Computed values

Calculations on NiAl (CsCl prototype), Σ3 (112)[1-10] symmetric tilt grain boundary, Zr on Al site (substitutional at an Al site 3.6 Å from the GB plane, one solute per 0.80 nm²) with r²SCAN (remark: not checked against measurements) yield a solute binding energy relative to a substitutional site in bulk NiAl, negative if bound of 0.05 eV.

Calculations on S substituting for Al at the metastable form of the coincidence interface of NiAl(110) with N-terminated wurtzite AlN(000-1) (0.93 nm² of interface per solute atom, surface cell ratio 8:11, relative rotation 12.4°, residual AlN strain 3.7% / -2.7%) with r²SCAN (remark: not checked against measurements; an idealized interface, with no sites tried inside the AlN; the clean interface may be only metastable) yield a ΔE_seg for the lowest-energy segregation site, bulk NiAl substitutional reference (negative = attractive) of -2.07 eV.

With PBEsol, we obtain for P substituting for Al at the coincidence interface of NiAl(110) with bcc Ta(110) (one solute atom per 0.70 nm², matched at 2:3 surface cells, rotated by 0°, Ta strained by 0.1% and 0.1%) (remark: not checked against measurements; an idealized interface, with no sites tried inside the Ta) a ΔE_seg for the lowest-energy segregation site, bulk NiAl substitutional reference (negative = attractive) of -0.69 eV.

With r²SCAN, we obtain for Ti on the Al site at the coincidence interface between NiAl(110) and O-terminated α-quartz SiO2(0001) (solute substitution for Al at a distance of 1.2 Å from the interface plane, one solute per 1.74 nm², 15:8 surface-cell coincidence, 30° rotation, strain on SiO2 2.9% and 0.8%) (remark: not checked against measurements; an idealized interface, with no sites tried inside the SiO2; the partner has distorted) a solute binding energy relative to a substitutional site in bulk NiAl, negative if bound of -0.58 eV.

With RPBE, we obtain for P-for-Al substitution at the CSL interface of NiAl(110) and 3C-SiC(111) (Si-terminated) (1.16 nm² of interface per solute atom, surface cell ratio 10:14, relative rotation 10.9°, residual SiC strain 1.4% / -0.6%) (remark: not checked against measurements; an idealized interface, with no sites tried inside the SiC) a ΔE_seg for the lowest-energy segregation site, bulk NiAl substitutional reference (negative = attractive) of -1.05 eV.

Calculations on Si on the Al site at the coincidence interface between NiAl(110) and Ta-terminated TaN(0001) in the WC structure (1.51 nm² of interface per solute atom, surface cell ratio 13:20, relative rotation 16.1°, residual TaN strain 1.5% / -0.6%) with PBEsol (remark: not checked against measurements; an idealized interface, with no sites tried inside the TaN) yield a ΔE_seg for the lowest-energy segregation site, bulk NiAl substitutional reference (negative = attractive) of -0.73 eV.

Calculations on Si in place of an interfacial Ni atom in the NiAl(110)/Ru(0001) coincidence cell (substituting on the most open Ni site, one solute atom per 0.93 nm², matched at 8:15 surface cells, rotated by 30°, Ru strained by -0.2% and -2.2%) with r²SCAN (remark: not checked against measurements; an idealized interface, with no sites tried inside the Ru) yield a solute binding energy relative to a substitutional site in bulk NiAl, negative if bound of -1.86 eV.